Computed values

At the rev-vdW-DF2 level, the elementary step MoO(OH)Br2(ads) + H(ads) → MoOBr2(ads) + H2O(ads) on the Si-terminated (110) surface of Mo3Si shows a TS Mo···O distance (bond cleavage) of 2.30 Å, a d(O–H) at the transition state for the incipient bond of 1.38 Å, a TS imaginary mode frequency with a frozen slab (absolute value) of 1173 cm⁻¹, a net atomic Bader charges summed over the adsorbate in the transition state of -1.49 e and a ZPE(TS) − ZPE(reactant state) of -0.11 eV.
According to rev-vdW-DF2, the decomposition of surface-bound MoOF to surface-bound MoF and oxygen adatom on Mo(111) has a TS Mo···O distance (bond cleavage) of 2.96 Å, a TS imaginary mode frequency with a frozen slab (absolute value) of 98 cm⁻¹, a net atomic Bader charges summed over the adsorbate in the transition state of -1.47 e and a ZPE(TS) − ZPE(reactant state) of -0.03 eV.
According to rev-vdW-DF2, dissociation of adsorbed MoO2Br into MoOBr* and O* on Si-terminated t-MoSi2(112) (tetragonal) has a TS Mo···O distance (bond cleavage) of 2.23 Å, a TS imaginary mode frequency with a frozen slab (absolute value) of 164 cm⁻¹, a net atomic Bader charges summed over the adsorbate in the transition state of -2.52 e and a ZPE(TS) − ZPE(reactant state) of -0.03 eV.
According to rev-vdW-DF2, the reaction MoO(NH2)(OH)* + H* → MoO(NH2)* + H2O* on Mo/N-terminated β-Mo2N(001) (remark: the saddle is only one stage's, and another may be higher; a much lower path may exist; DFT didn't follow the whole path) has a TS Mo···O distance (bond cleavage) of 2.14 Å, a d(O–H) at the transition state for the incipient bond of 1.39 Å, a TS imaginary mode frequency with a frozen slab (absolute value) of 805 cm⁻¹, a net atomic Bader charges summed over the adsorbate in the transition state of -0.40 e and a ZPE(TS) − ZPE(reactant state) of 0.05 eV.